DFT results

Task: estimate the PBEsol on HSE06 geometries result for a Hg-for-Si substitution (Hg_Si) in zinc-blende Si₀.₅Ge₀.₅ (an ordered alloy, charge -1, spin 1/2, about Cs symmetry, nucleus: Hg with 4 Ge at 2.50 to 2.63 Å, part of the defect, 2.63 Å from the atom with the most spin) (remark: sensitive to the k-mesh).
Answer: net spin on the atom (in its Voronoi cell) 0.092 electrons

Q: What does r2SCAN+rVV10 give for the band of the antisymmetric C-H stretch of CH3 bonded to C (6 modes per cell) at the reacting site after the step O-H* + Hf(OEt)4 → O-Hf(OEt)3* + EtOH on α-cristobalite SiO2(101) with 4.9 single silanols per nm² (1.6 nm² cell) (remark: not checked against measurements; the product may have lower forms)?
A: The infrared intensity (per cell, field normal to the surface) is 53 km/mol.

Q: What does HSE06 hybrid DFT give for substitutional Au neighboring vanadium in an interstitial position in Si (charge +1, spin 1/2, about C2v symmetry, nucleus: Si with 4 Si at 2.34 to 2.36 Å, 4.81 Å from the atom with the most spin, mean of 2 alike) (remark: the ground state is unsure; may be spin-contaminated)?
A: The net spin on the atom (in its Voronoi cell) is 0.015 electrons, the net s spin on the atom (in its PAW sphere) is 0.003 electrons, the net p spin on the atom (in its PAW sphere) is 0.004 electrons and the net d spin on the atom (in its PAW sphere) is 0.001 electrons.

Q: What does r2SCAN meta-GGA give for a N-for-O substitution (N_O) in cubic Sc₂O₃ (charge +2, C1 symmetry, atom: the defect's N, with 1 O and 3 Sc as neighbours)?
A: The single-atom (Einstein) wavenumber (stiffest axis, with all other atoms held) is 790 cm-1, the single-atom (Einstein) wavenumber (middle axis, with all other atoms held) is 495 cm-1 and the single-atom (Einstein) wavenumber (softest axis, with all other atoms held) is 232 cm-1.